DFT results

Y4AsTe2Se (space group P2/m), (001) face, a half layer of Te termination above 2 Y
functional: r²SCAN+rVV10
specific surface energy: 1.09 J m-2

LaSc3(BO3)4 (space group C2/c), (10-2) surface, ending in half a plane of B4O12 over LaSc3
functional: r2SCAN meta-GGA
specific surface energy: 1.34 J m-2

Zn4B6O13 (space group I-43m), (110) face, a half layer of B termination above 2 O
functional: r2SCAN meta-GGA
specific surface energy: 1.41 J m-2

V2Nb4Si5 (space group Ibam), (011) face, NbVSi termination above Nb
functional: r2SCAN meta-GGA
specific surface energy: 2.41 J m-2

KZnPO4 (space group Pna21), (100) surface, ending in half a plane of K over O, Zn, PO, 2 O, 2 O, PO, Zn, O, 2 K and O
functional: r2SCAN meta-GGA
specific surface energy: 0.55 J m-2

Zr5Sb3S (space group P6_3/mcm), (11-22) face, Sb termination above 2 Zr
functional: r2SCAN meta-GGA
specific surface energy: 1.04 J m-2

AuIn4S3 (space group Pmmn), (001) surface, ending in In over Au
functional: r²SCAN+rVV10
specific surface energy: 0.74 J m-2

Sc2S (space group P4/nmm), (110) face, Sc2S termination above Sc2S
functional: r2SCAN meta-GGA
specific surface energy: 0.90 J m-2

rock-salt YN (space group Fm-3m), (110) surface, ending in YN over YN
functional: r2SCAN meta-GGA
specific surface energy: 2.40 J m-2

Y5Sb4S (space group I4/m), (001) face, Y5Sb4S termination above Y5Sb4S
functional: r²SCAN+rVV10
specific surface energy: 0.70 J m-2

ZrNi4Zn (space group F-43m), (100) surface, ending in half a plane of Zn over 2 Ni
functional: r2SCAN meta-GGA
specific surface energy: 2.24 J m-2

PdSi2 (space group Cmce), (110) surface, ending in Si over Pd
functional: r2SCAN meta-GGA
specific surface energy: 0.73 J m-2

olivine Mn2GeS4, (110) face, 2 S termination above GeS2
functional: r2SCAN meta-GGA
specific surface energy: 0.73 J m-2

Ga2Au2HfSc (space group P-6m2), (0001) face, a half layer of Sc termination above Au
functional: r2SCAN meta-GGA
specific surface energy: 1.37 J m-2

Sr2CuO2(CO3) (space group I4/m), (001) surface, ending in half a plane of O over half a plane of O4C4, half a plane of O and Sr
functional: r2SCAN meta-GGA
specific surface energy: 0.70 J m-2

BC8 elemental silicon, (211) face, Si termination above Si, Si and 2 Si
functional: r2SCAN meta-GGA
specific surface energy: 1.21 J m-2
experimental value: Si (Fd-3m): surface energy 1.24 J/m²

CaAg2(CO3)2 (space group R-3), (01-15) surface, ending in O over O and O
functional: r2SCAN meta-GGA
specific surface energy: 0.36 J m-2

AuNi2Y2 (space group Cmmm), (010) face, a half layer of Au termination above Y
functional: r2SCAN meta-GGA
specific surface energy: 1.22 J m-2

cobaltous fluoride (space group Fm-3m), (111) face, F termination above Co
functional: r²SCAN+U
specific surface energy: 0.51 J m-2

GaPtNd (space group Pnma), (100) face, Nd termination above Ga
functional: r2SCAN meta-GGA
specific surface energy: 1.26 J m-2

Nb3Se5Cl7 (space group P21/m), (10-1) surface, ending in 3 Se over Cl
functional: r²SCAN+rVV10
specific surface energy: 0.12 J m-2

FeSc2Si2 (space group C2/m), (010) face, FeSc2Si2 termination above FeSc2Si2
functional: r2SCAN meta-GGA
specific surface energy: 1.96 J m-2

SrC6 (space group P6_3/mmc), (0001) face, a half layer of Sr termination above 6 C
functional: r2SCAN meta-GGA
specific surface energy: 0.58 J m-2

Pt3Ba2O8 (space group C2/m), (111) face, O termination above PtO
functional: r2SCAN meta-GGA
specific surface energy: 0.98 J m-2